With rev-vdW-DF2, we obtain for the decomposition of chemisorbed or physisorbed CH3CH(C)CH3 to surface-bound CH3C(C)CH3 and H on Al/Co-terminated CoAl(110) (remark: not checked against measurements) a reaction energy at infinite separation of the adsorbed species of -0.23 eV.
Calculations on the reaction Cl* + H* → HCl(g) (recombinative desorption) at the two atoms of one dimer (Si-Cl and Sn-H) on otherwise clean Si(001)-2×1 (2.36 nm² cell) with rev-vdW-DF2//r²SCAN+rVV10 (remark: not checked against measurements) yield a reaction energy to the separated products of 1.79 eV, a reaction energy to the adsorbed products, before desorption of 1.47 eV and an E_des of the gaseous product of 0.31 eV.
Calculations on *CH3NH2 → *CH3NH + *H over Ir(111) with r²SCAN+rVV10//rev-vdW-DF2 (remark: not checked against measurements) yield a reaction energy at infinite separation of the adsorbed species of 0.25 eV.
With rev-vdW-DF2//r²SCAN+rVV10, we obtain for the etch step *MoOF3 + *F → MoOF4(g) (the Mo is an adatom, and takes F from the terrace) on Mo(110) with 0.9 F per nm² on its terrace (1.12 nm² cell) (remark: not checked against measurements) a reaction energy to the most stable adsorbed product state found of 0.49 eV.
With optB88-vdW//rev-vdW-DF2, we obtain for the transfer of a 1,3-cyclohexadiene ligand from adsorbed Ru(C6H6)(chd) to the Ru(0001) surface to leave adsorbed Ru(C6H6) (chd: 1,3-cyclohexadiene) (remark: this method puts whole depositions too far uphill) a reaction energy at infinite separation of the adsorbed species of -2.27 eV.
Calculations on the reaction BuPO3H2 → O2P(OH)Bu* + H* (by O-H scission; BuPO3H2 = butylphosphonic acid) on amorphous Ta2O5 with 4.7 OH per nm² (1.27 nm² cell) with optB88-vdW//r²SCAN+rVV10 (remark: not checked against measurements; one patch of a glass that a learned potential made; the slab has a lower form) yield a final-state energy with products adsorbed, relative to reactants at infinite separation of -1.95 eV.
Calculations on the reaction [C2H3O2]* + Hf(MeCp)2Me(OMe) → Me* + [C2H3O2]Hf(MeCp)2(OMe) (Hf(MeCp)2Me(OMe) = methoxo(methyl)bis(methylcyclopentadienyl)hafnium) at a full inhibitor layer of acetic acid (bound by AcOH + OH* → C2H3O2* + H2O; 3.4 per nm²) on a-SiO2 slab with 4.1 surface OH per nm² (1.45 nm² cell) with ωB97M-V//r²SCAN+rVV10 (remark: not checked against measurements; one patch of a glass that a learned potential made; the slab has a lower form) yield a final-state energy with products adsorbed, relative to reactants at infinite separation of -1.62 eV.
Calculations on *CH3Cl → *CH3 + *Cl over Co(0001) with optB88-vdW//rev-vdW-DF2 (remark: not checked against measurements) yield a reaction energy at infinite separation of the adsorbed species of -1.57 eV.
Calculations on the reaction [I]* + HfCp(NMe2)3 → NMe2* + [I]Hf(C5H5)(NMe2)2 (HfCp(NMe2)3 = (cyclopentadienyl)tris(dimethylamido)hafnium) at a full inhibitor layer of iodoethane (bound by EtI → C2H5* + I*; 1.7 per nm²), less one molecule per cell, on a-HfO2 slab with 6.7 surface OH per nm² (1.19 nm² cell) with ωB97M-V//r²SCAN+rVV10 (remark: not checked against measurements; in the adsorbed product the ligand only bridges to the surface; one patch of a glass that a learned potential made) yield a final-state energy with products adsorbed, relative to reactants at infinite separation of -0.50 eV.
With RPBE//rev-vdW-DF2, we obtain for WO2Cl2* + BH2* → WO2Cl* + BH2Cl* on W(110) (remark: this method puts whole depositions too far uphill; a pose with a barely broken bond is lower) a reaction energy at infinite separation of the adsorbed species of -0.05 eV.
Calculations on the decomposition of chemisorbed or physisorbed IrF4 to surface-bound IrF3 and F on Al/Ir-terminated IrAl(110) with RPBE//rev-vdW-DF2 (remark: this method puts whole depositions too far uphill) yield a reaction energy at infinite separation of the adsorbed species of -0.53 eV.
With rev-vdW-DF2//r²SCAN+rVV10, we obtain for the reaction SiH2Cl* → SiHCl* + H* (decomposition of an adsorbed fragment; the group's H moves to a surface Si atom that is three or more bonds from its site, and its Si atom bonds to a surface C atom that is two bonds from its site) at the two atoms of one dimer (Si-SiH2Cl and Si-Cl) on otherwise clean Si(001)-2×1 with one C atom at the nearest like top-layer site not bonded to the site (2.36 nm² cell) (remark: not checked against measurements; the reference surface relaxed to a lower form) a reaction energy of -0.37 eV and an energy of reaction to the product, lowest-energy site found of -0.66 eV.
With PBE0-D3(BJ) on r²SCAN+rVV10 geometries, we obtain for the reaction Al-O + H2 → Al-H + H-O of one molecule with one Al-O bond in Al2O3 in non-crystalline form (at one 1.78 Å bond picked as typical, with the attacked Al bonded to 5 O, and the leaving O to 3 Al at angles of 129° and 136° to the bond) (remark: the same calculation in r2SCAN+rVV10 missed its lab check on reaction energies; a learned potential made the glass; other bonds change too; the search is unsure in glasses with a metal; the attacked bond doesn't fully break) a reaction energy relative to the gas-phase molecule and the pristine glass (negative = exothermic) of 1.64 eV.
Calculations on the bond scission of adsorbed SiH3OH that gives SiH3* and OH* on the Si-terminated (110) surface of Mo3Si with RPBE//rev-vdW-DF2 (remark: not checked against measurements) yield a reaction energy at infinite separation of the adsorbed species of 0.26 eV.
With RPBE//rev-vdW-DF2, we obtain for the decomposition of adsorbed Al(N(CH3)2)2(Me-amd) to adsorbed Al(N(CH3)2)(Me-amd) and N(CH3)2 on the (110) surface of RhAl terminated by aluminum and rhodium (Me-amd: N,N'-dimethylacetamidinate) (remark: this method puts whole depositions too far uphill) a reaction energy at infinite separation of the adsorbed species of -0.64 eV.
With optB88-vdW//rev-vdW-DF2, we obtain for the elementary step Rh(CH2CHCH)(CO)2* → Rh(CO)2* + CH2CHCH* on Rh(111) at an O precoverage of 9.9 nm⁻² (1.01 nm² cell) (remark: this method puts whole depositions too far uphill; the layer rearranges into a higher form than its reference, and a lower one may exist; the search may have missed a lower arrangement of the layer) a reaction energy at infinite separation of the adsorbed species of -0.13 eV.
With r²SCAN+rVV10//rev-vdW-DF2, we obtain for the reaction CCN* → CN* + C* on Si-terminated MnP-type RhSi(011) (axes b < a < c) (remark: not checked against measurements) a reaction energy at infinite separation of the adsorbed species of 0.61 eV.
Calculations on the reaction MoCl5 → MoCl4* + Cl* at a full inhibitor layer of acetic acid (bound by AcOH + OH* → C2H3O2* + H2O; 5.7 per nm²) on wurtzite CoO(0001) with 5.7 bridging OH per nm² (a model of cobalt's native oxide) (1.40 nm² cell) with optB88-vdW//r²SCAN+rVV10 (remark: not checked against measurements; a surface atom is drawn up, over an unknown barrier; this method nearly closes the oxide's gap) yield a final-state energy with products adsorbed, relative to reactants at infinite separation of -0.89 eV.
With RPBE//rev-vdW-DF2, we obtain for the decomposition of chemisorbed or physisorbed NH2NH to surface-bound NH2N and H on N/Ti-terminated TiN(100) (remark: not checked against measurements) a reaction energy at infinite separation of the adsorbed species of 1.12 eV.
Calculations on the reaction Si-H* + PH2(tBu) → Si-PH(tBu)* + H2 (PH2(tBu) = (tert-butyl)phosphine) on Si(100)-(2×1), with one H on each dimer atom (1.18 nm² cell) with optB88-vdW//r²SCAN+rVV10 (remark: not checked against measurements; the gaseous product is hardly bound there) yield a final-state energy with products adsorbed, relative to reactants at infinite separation of -0.16 eV.
With r²SCAN+rVV10, we obtain for the etch step HCl(g) → Cl (on 3 Nb) + H (on 3 Nb) (HCl breaking its H-Cl bond) on bare Nb(110) (1.23 nm² cell) (remark: not checked against measurements) a reaction energy from the separated reactants to the product of -3.80 eV.
With rev-vdW-DF2, we obtain for the reaction Al(CH3CH(CH2)CH3)I* → Al(CH3CH(CH2)CH3)* + I* on Al/Sc-terminated Al3Sc(111) (remark: this method puts whole depositions too far uphill) a reaction energy at infinite separation of the adsorbed species of -0.07 eV.
With RPBE//rev-vdW-DF2, we obtain for the decomposition of chemisorbed or physisorbed AlH(CH3) to surface-bound Al(CH3) and H on Al/Ni-terminated NiAl(110) (remark: this method puts whole depositions too far uphill) a reaction energy at infinite separation of the adsorbed species of -0.11 eV.
Calculations on the reaction Al(CH3CH(CH2)CH3)(acac)* → Al(CH3CH(CH2)CH3)* + acac* on Al-terminated RuAl(100) (acac: acetylacetonate) with optB88-vdW//rev-vdW-DF2 (remark: this method puts whole depositions too far uphill) yield a reaction energy at infinite separation of the adsorbed species of 2.09 eV.
With optB88-vdW//r²SCAN+rVV10, we obtain for the reaction Ru(tmm)(CO)3 → Ru(tmm)(CO)2* + CO (Ru(tmm)(CO)3 = tricarbonyl(trimethylenemethane)ruthenium) at a full inhibitor layer of acetylacetone (enol) (bound by Hacac + OH* → C5H7O2* + H2O; 2.8 per nm²), less one molecule per cell, on Cu2O(100) with 5.6 bridging OH per nm² (a model of copper's native oxide) (1.43 nm² cell) (remark: not checked against measurements) a final-state energy with products adsorbed, relative to reactants at infinite separation of 0.53 eV and a net reaction energy with reactants and products at infinite separation of 0.69 eV.
Calculations on the reaction CH* → C* + H* on Ni-terminated δ-Ni2Si(100) (axes b < a < c) with r²SCAN+rVV10//rev-vdW-DF2 (remark: not checked against measurements) yield a reaction energy at infinite separation of the adsorbed species of 0.60 eV.
Calculations on the reaction Hf(N(CH3)2)2* → Hf(CH3NCH2)(N(CH3)2)* + H* on Hf/N-terminated HfN(100) with optB88-vdW//rev-vdW-DF2 (remark: this method puts whole depositions too far uphill; the program warned about an electronic state) yield a reaction energy at infinite separation of the adsorbed species of -0.02 eV.
With rev-vdW-DF2, we obtain for CH2CCH(ads) → CH2C(ads) + CH(ads) on NiSi(010) (Ni–Si termination, axis order b < a < c) (remark: not checked against measurements) a reaction energy at infinite separation of the adsorbed species of 0.06 eV.
With ωB97M-V//r²SCAN+rVV10, we obtain for the reaction H2(g) + Cl* → H* + HCl(g) (exchange with a surface group; the molecule's H atom bonds to the surface group's Cl atom, and the rest of the molecule stays on the surface) at a surface Al atom on H/AlN(0001), with the reaction site excluded from the H coverage (H on three top atoms in four, a neighbouring Al bears H, 1.00 nm² cell) (remark: not checked against measurements) a net reaction energy including product desorption, from separated reactants to separated products of 1.60 eV.
Calculations on the reaction Mo(N(CH3)2)2* → Mo(N(CH3)2)* + N(CH3)2* on Si-terminated tetragonal MoSi2(112) with RPBE//rev-vdW-DF2 (remark: this method puts whole depositions too far uphill) yield a reaction energy at infinite separation of the adsorbed species of 0.02 eV.
Calculations on the etch step (*Ge)(*GeF)(*Si)SiF + H(g) → (*Ge)(*Si)SiHF + *GeF• (H• breaking the Si-Ge dimer bond, from the Si side) on Si0.5Ge0.5(100)-(2×1), with one F on each dimer atom (at a site where one Si atom starts bonded to F at 1.59, Si at 2.36, Ge at 2.39, Ge at 2.47 Å, 1.22 nm² cell) with r²SCAN+rVV10 (remark: not checked against measurements; one random arrangement of the alloy) yield a reaction energy from the separated reactants to the product of -1.93 eV.
Calculations on the reaction Si-O + HF → Si-F + H-O of one molecule with one Si-O bond in amorphous Si28B6P4O75 (BPSG, 3 B : 2 P : 14 Si) (at one 1.61 Å bond picked as typical, with the attacked Si bonded to 4 O, and the leaving O to 2 Si at an angle of 137° to the bond) with r²SCAN on r²SCAN+rVV10 geometries (remark: the same calculation in r2SCAN+rVV10 missed its lab check on reaction energies; the glass is a bond-switching model) yield a reaction energy relative to the gas-phase molecule and the pristine glass (negative = exothermic) of -0.03 eV.